Computed values

According to ωB97M-V//ωB97X-D3(BJ), the gas-phase ligand exchange via proton transfer WCl₅ + (CH₃)₃CNH₂ → W((CH₃)₃CNH)Cl₄ + HCl (remark: this method missed its lab check on transition metals' reaction enthalpies; strong spin-orbit coupling is left out) has a ΔH of reaction at 298 K of -33.4 kJ/mol, a Gibbs free energy of reaction at 100 °C and 1 bar of -22.5 kJ/mol, a Gibbs free energy of reaction at 200 °C and 1 bar of -19.4 kJ/mol, a Gibbs free energy of reaction at 300 °C and 1 bar of -16.3 kJ/mol and a Gibbs free energy of reaction at 400 °C and 1 bar of -13.4 kJ/mol. According to ωB97X-D3(BJ), gaseous SiBr(NMe2)3⁻ (doublet, anion of: bromotris(dimethylamino)silane) (remark: the ion is at best metastable) has a ZPE of 6.769 eV. At the r²SCAN-D4//ωB97X-D3(BJ) level, dissociative ionization of gaseous FeI(CO)₂ to FeI(CO)⁺ + CO + 2e⁻ by electron impact (remark: not checked against measurements) shows a thermodynamic threshold (T = 0 K) of 9.51 eV. According to rev-vdW-DF2, the CH₂CHCHCHCHCH ring adsorbed on Rh(111) (remark: this method missed its lab check) has a formation energy with CH₄(g) and H₂(g) as reference states of 4.05 eV. At the r²SCAN with half a core hole level, an O atom (neighbours Zn at 1.97 Å (which has 4 O), Zn at 2.02 Å (4 O), In at 2.08 Å (5 O), Zn at 2.10 Å (5 O); 2.47 Å from the defect) at an O vacancy (charge +2; the missing O was bonded to 2 In and 2 Zn; nearest metals Zn at 2.1 Å, In at 2.4 Å, In at 2.5 Å, Zn at 2.5 Å and In at 3.2 Å) in amorphous In-Ga-Zn oxide (In:Ga:Zn = 3:1:2) (1 eV broadening, energy scale calibrated to ZnO's measured peak) (remark: not checked against measurements; a learned potential made the glass) shows an absolute height of the 1st of 5 peaks in the oxygen K-edge absorption spectrum of 1.02 Mb, an O K-edge absorption cross section at the 2nd of 5 peaks of 0.83 Mb, an O K-edge XAS peak height (absolute cross section, 3rd of 5 peaks) of 0.81 Mb, an O K-edge XAS intensity at the top of peak 4 of 5 (as a cross section) of 0.62 Mb and an O K-edge XAS intensity at the top of peak 5 of 5 (as a cross section) of 0.62 Mb. According to r²SCAN+rVV10, adsorption system of HI on hydroxylated Al₂O₃(0001) (α phase), 15.3 bridging OH nm^-2 (coverage 0.73 × 10¹⁴ cm⁻², molecular state) (remark: at best metastable, as a reacted form is lower in r2SCAN+rVV10) has an adsorbate charge state from Bader charge analysis (net charge, electron gain negative) of -0.01 e and a vacuum-level change caused by the adsorbate of 0.06 eV. According to r²SCAN-D4//ωB97X-D3(BJ), the electron-impact fragmentation of InH₂Br gas into the cation InHBr⁺ and the atomic anion H⁻ (remark: not checked against measurements) has a thermodynamic threshold (T = 0 K) of 9.46 eV. According to RPBE, moly disilicide (MoSi₂) (#139) (C11b-type, under equal biaxial tensile strains in (110), zero stress normal to the plane) has an average biaxial true stress at 0.8% equibiaxial strain of 3.92 GPa, an average biaxial true stress at 2% equibiaxial strain of 9.14 GPa, an average biaxial true stress at 4% equibiaxial strain of 16.2 GPa, an average biaxial true stress at 6% equibiaxial strain of 21.6 GPa and an average biaxial true stress at 8% equibiaxial strain of 25.7 GPa. According to r²SCAN, the recoil ejection of OH from the surface of α-quartz SiO2(10-10) with 7.6 vicinal silanols per nm² (kick along the outward normal to the group OH as a whole, which has 1 O-Si bond to the surface and whose O lies 0.01 Å below the highest atom, 1.31 nm² cell at 0 K) (remark: not checked against measurements) has a frozen-geometry removal energy E_rem of neutral OH of 6.39 eV. At the transition-state theory on rev-vdW-DF2//r²SCAN+rVV10 level, diethyl sulfide adsorbed on amorphous Si3N4 with 4.3 NH2 and 4.3 NH per nm² (1.16 nm² cell, gas at 10 Pa) (remark: not checked against measurements; one patch of a glass that a learned potential made; the slab has a lower form) shows a log10(θ) at adsorption-desorption equilibrium for the intact molecule, 250 °C, reactions ignored of -7.2. At the optB88-vdW on rev-vdW-DF2 geometries level, an ordered monolayer of the thiol C18H38S (R-SH → RS* + ½ H2, R = octadecyl) on clean Pt(111) (surface density 4.28 molecules per nm², 2 in each cell) (remark: not checked against measurements) shows an average reaction energy per adsorbate (uncoated surface and gas as reference, negative = favourable) of -3.53 eV. According to rev-vdW-DF2//r²SCAN+rVV10, the reaction Mo(NMe2)4 → C8H23MoN4* + H* (by C-H scission; Mo(NMe2)4 = tetrakis(dimethylamido)molybdenum) at a full inhibitor layer of aniline (bound by aniline → C6H6N* + ½ H2; 2.6 per nm²) on clean Mo(110) (1.54 nm² of surface per supercell) (remark: not checked against measurements; other bonds change too; the inhibitors move aside, over an unknown barrier) has a ΔE_r for forming the adsorbed products from the non-interacting reactants of 0.56 eV. According to scalar-relativistic r²SCAN, a pair of neutral B and Sb atoms in vacuum (lowest-energy state found, μ > 0 for Sb(δ+) polarity) has a μ at 0.125 Å separation of 1.42 D, a μ at 0.15 Å separation of -0.50 D, a μ at 0.2 Å separation of -0.27 D, a μ at 0.25 Å separation of -0.16 D, a μ at 0.3 Å separation of -0.33 D and a μ at 0.35 Å separation of -0.85 D. At the DD-RSH-CAM level, Sn on the Sb site (Sn_Sb) in B3 aluminium antimonide (remark: this charge state isn't settled) shows a closest tin–aluminum distance, charge state +1 of 2.62 angstrom and an off-center displacement of Sn (charge state +1) of 0.08 angstrom. According to ωB97M-V/SMD//B3LYP-D4, the first transition state in the aqueous cleavage of the Si-Si bond of SiH(OH)-SiH2 in the ring SiH(OH)(SiH2)3 (a cluster model of amorphous silicon) by HF (3 further explicit waters, etchant at 1 mol/L, associative path; at this point: Si-F forms and H transfer) has a Si(central)–Si(leaving) Wiberg index of 0.87, an IAO partial charge of the central Si of 0.79 e, an IAO charge on the leaving Si of 0.09 e and a WBI(Si–F, forming) of 0.17. At the r²SCAN+rVV10 level, the 180° domain wall parallel to (101̄0) in ZnO (wurtzite, P6_3mc) (zigzag IDB*) (remark: not checked against measurements) shows a domain wall energy per unit area of 184.8 mJ/m², a barrier to domain-wall propagation by one step, whole wall moving together of 237.4 mJ/m², an E_c for barrierless motion of the whole domain wall (0 K) of 18 MV/cm and a difference in polarization between the domains on either side of the wall of 170.3 μC/cm². According to transition-state theory on r²SCAN+rVV10, the reaction Ru(chd)(CO)3 → Ru(chd)(CO)2* + CO* (Ru(chd)(CO)3 = tricarbonyl(1,3-cyclohexadiene)ruthenium) at a full inhibitor layer of butanethiol (bound by BuSH → C4H9S* + ½ H2; 5.6 per nm²), less one molecule per cell, on bare TiN(100) (1.78 nm² cell, gas at 10 Pa) (remark: not checked against measurements; an upper limit; from a constrained structure, not a true saddle; the inhibitors move aside, over an unknown barrier; the reference layer relaxed to a lower form; the true top may be higher; with estimated vibrations) has an Arrhenius activation energy for reaction from the adsorbed state (250 °C) of 2.29 eV, a log10 of the prefactor of the reaction from the adsorbed state in s⁻¹ at 250 °C of 11.3, a log10(k/s⁻¹) from the adsorbed state at 250 °C of -10.7 and a log10 of the fraction of impinging molecules that react at 250 °C of -25.2. At the transition-state theory with Eckart tunneling on ωB97M-V//ωB97X-D3(BJ) level, the gas-phase silylation VOCl3 + SiH4 → VO(SiH3)Cl2 + HCl (remark: not checked against measurements) shows a log10 P_rxn (per collision, T = 100 °C, high-pressure limit) of -25.4, a log10 P_rxn (per collision, T = 200 °C, high-pressure limit) of -20.7, a log10 P_rxn (per collision, T = 300 °C, high-pressure limit) of -17.6 and a log10 P_rxn (per collision, T = 400 °C, high-pressure limit) of -15.4. At the r²SCAN+rVV10 level, the reaction SiHCl3(g) → SiCl3* + H* (dissociative adsorption) at the two atoms of one dimer (bare Ge and bare Ge) on clean germanium (001) surface with a 2×1 reconstruction (slab model with a 2.56 nm² lateral cell) shows a R(Si-Ge) in the transition-state geometry, new bond of 2.81 angstrom, a R(H-Ge) in the transition-state geometry, new bond of 1.88 angstrom, a d(Si–H) at the TS (bond cleaved) of 1.58 angstrom and a lower bound on ν_imag at the transition state of 94 1/cm. According to HSE, V_O defect in amorphous In-Ga-Zn oxide, In/Ga/Zn = 5/1/3 (Δμ = 0 relative to ½O₂, E_F = CBM, sample 1 with 168 atoms) (remark: a learned potential made the glass; not checked against measurements; a lower path may be missing) has a formation plus migration energy for long-range diffusion, from the lowest-energy site, charge state +2 of 2.62 eV. At the r²SCAN+rVV10 with HSE06 band edges + a hydrogenic model with r²SCAN's band mass level, I on the As site (I_As) in zinc-blende indium monoarsenide (#216) (remark: spin-orbit coupling matters here, and is left out; this method missed its lab check) shows a (+2/+1) thermodynamic transition level above the valence band edge of 0.41 eV, a (+2/+1) thermodynamic transition level below the conduction band edge of 0.01 eV, a (+1/0) thermodynamic transition level above the valence band edge of 0.42 eV and a (+1/0) thermodynamic transition level below the conduction band edge of 0.00 eV. At the r²SCAN+rVV10 on rev-vdW-DF2 geometries level, an ordered monolayer of the phosphonic acid C2H7O3P (R-PO(OH)2 → RPO3H* + ½ H2, R = ethyl) on clean Cu(100) (surface density 4.51 molecules per nm², 2 in each cell) (remark: not checked against measurements) shows an average reaction energy per adsorbate (uncoated surface and gas as reference, negative = favourable) of -2.11 eV and a surface work function prior to functionalisation of 4.65 eV. According to HSE, calcium- and silicon-codoped wurtzite AlN, with 16.7% and 16.7% of cation sites occupied, respectively (zero stress, one Al₃₂Ca₈Si₈N₄₈ special quasirandom structure (SQS), single-domain) (remark: the same calculation in r2SCAN+rVV10 missed its lab check; functionals disagree widely) has a piezoelectric charge constant d33 of 4.5 pm/V and a film piezoelectric modulus d33,f under substrate clamping, along c of 2.77 pm/V. According to harmonic transition-state theory on RPBE//rev-vdW-DF2, the reaction Ni(NO)* → Ni* + NO* on Ni-terminated δ-Ni2Si(100) (axes b < a < c) (remark: an earlier saddle may be higher) has a log10 k_fwd (s⁻¹) at 200 °C of 6.5, a log10 k_fwd (s⁻¹) at 300 °C of 7.5, a log10 k_fwd (s⁻¹) at 400 °C of 8.1 and a common logarithm of the rate constant of the back reaction in s⁻¹ per site, at 300 °C and unit coverages of 8.3. At the rev-vdW-DF2//r²SCAN+rVV10 level, the etch step (*Ge)(*Si)(*SiF)SiF + HF(g) → (*Ge)(*Si)SiF2 + *SiHF (HF breaking the Si-Si dimer bond; Ge in place of one of the site's Si neighbours) on Si(100)-(2×1), with one F on each dimer atom (1.18 nm² cell) (remark: r2SCAN+rVV10 missed its lab check on barriers) shows a reaction barrier with respect to the adsorbed reactant of 1.46 eV, a transition state energy with respect to the separated reactants of 1.13 eV and a reverse barrier of 2.60 eV. According to transition-state theory on rev-vdW-DF2//r²SCAN+rVV10, H2 adsorbed on a full inhibitor layer of bis(dimethylamino)dimethylsilane (bound by SiMe2(NMe2)2 → SiC4H12N* + C2H6N*; 1.3 per nm²) on clean W(110) (1.48 nm² of surface per supercell) (remark: r2SCAN+rVV10 missed its lab check on layers' densities and losses) has a base-10 logarithm of the rate constant for desorption of the intact molecule in s⁻¹ at 150 °C of 12.1, a base-10 logarithm of the rate constant for desorption of the intact molecule in s⁻¹ at 250 °C of 12.0, a base-10 logarithm of the rate constant for desorption of the intact molecule in s⁻¹ at 350 °C of 12.0 and a base-10 logarithm of the rate constant for desorption of the intact molecule in s⁻¹ at 450 °C of 11.9. According to r²SCAN, a Zn atom (neighbours O at 1.93, 1.95 and 1.97 Å; H at 1.71 Å; nearest metal Zn at 2.77 Å; 1.71 Å from the defect) at interstitial H (charge -1; as H on metal; nearest metals Zn at 1.7 Å, Zn at 1.7 Å, In at 2.7 Å, In at 3.2 Å and Zn at 3.4 Å) in In-Ga-Zn oxide (amorphous, 2:1:2 metal atomic ratio) (remark: not checked against measurements; a learned potential made the glass; usually not the lowest form at this charge; without the cell's charged background, about 0.2 eV higher per unit of positive charge; with the core hole its sign may differ) has a Zn 1s binding energy shift in the initial-state approximation, relative to the Zn mean in the pristine film of -0.21 eV and an initial-state ΔBE(Zn 1s) vs. the same atom without the defect of -0.46 eV. At the r²SCAN level, Mg on the In site (Mg_In) in bixbyite diindium trioxide (charge state -1, at the In site with 6 O neighbors at 2.18 Å) (remark: such values missed their lab check) shows an O 1s core-electron binding energy shift ΔCEBE referenced to defect-free bulk (initial-state model, mean of 6 atoms at a distance of 2.1 Å from the defect centre) of -0.79 eV. According to r²SCAN, a Ga atom (bonded to 4 O; 2.82 Å from the defect) at an O vacancy (charge +2; the missing O was bonded to 2 In and 1 Ga; nearest metals Ga at 2.0 Å, In at 2.4 Å, Zn at 2.8 Å, Ga at 2.8 Å and In at 2.8 Å) in reduced-density amorphous InGaZnO₄ (ρ = 4.75 g cm⁻³) (remark: not checked against measurements; a learned potential made the glass; includes a lasting rearrangement of the glass; without the cell's charged background, about 0.2 eV higher per unit of positive charge; with the core hole its sign may differ) has a Ga 1s binding energy shift in the initial-state approximation, relative to the Ga mean in the pristine film of 0.60 eV and an initial-state ΔBE(Ga 1s) vs. the same atom without the defect of 0.21 eV. According to ωB97M-V/SMD//B3LYP-D4, the third transition state in the aqueous cleavage of the Si-N bond of Si(NH2)2F-NHSiH3 (a cluster model of silicon nitride) by water (helped by ethylenediamine) (3 further explicit waters, etchant at 1 mol/L, associative path; at this point: H transfer) has a Wiberg bond index of the Si–N bond to the leaving group of 0.50, an IAO partial charge of the central Si of 1.78 e and an IAO charge on the leaving N of -1.06 e. At the B3LYP-D4/C-PCM with no outer waters level, aqueous [LaF4(H2O)3]⁻ (distorted pentagonal bipyramidal, singlet) shows a shortest La–F bond length of 2.314 angstrom, a length of the longest lanthanum–fluorine bond of 2.376 angstrom, a shortest La–O_w bond distance of 2.813 angstrom and a longest La–water bond distance of 2.916 angstrom. According to r²SCAN+rVV10//rev-vdW-DF2, CH3NH adsorbed on Ni/Si-terminated NiSi(010) (axes b < a < c) (remark: the same calculation in rev-vdW-DF2 missed its lab check) has a formation energy w.r.t. CH₄(g) + NH₃(g) + H₂(g) of -0.24 eV.